Crystal, Symmetry, Functional, Remark, Energy of mixing from ScCu4Sn and ScAu4Sn in the F-43m structure [meV/atom]
SnAu3CuSc, No. 160, DFT-r2SCAN, doubtful: the cell and its end members may not have kept one structure, -32.42
SnAuCu3Sc, No. 160, DFT-PBEsol, doubtful: the cell and its end members may not have kept one structure, -29.40
SnAu2Cu2Sc, No. 44, DFT-HSE06, doubtful: the cell and its end members may not have kept one structure, -60.46